First-principles data

Calculations on the recoil ejection of H from the surface of fully H-terminated Si(111) surface dosed with a further 6.9 H atoms per nm² (outermost H coordinated to 1 Si of the surface, one run after a 4.243 eV kick straight out along the normal, lateral cell area 1.15 nm², 0 K) with r2SCAN molecular dynamics yield a highest force resisting the escape of H from the surface of 2.75 eV/Å, a height of the H atom above its initial position when the force peaks of 0.97 Å, an emission angle with respect to the normal at the moment the hydrogen escapes the surface of 82 °, a parallel kinetic energy E_∥ of H on clearing the surface of 0.22 eV, a kinetic energy of the substrate when H clears the surface of 0.09 eV and a maximum displacement magnitude among slab atoms when the H recoil has just cleared the surface of 0.90 Å.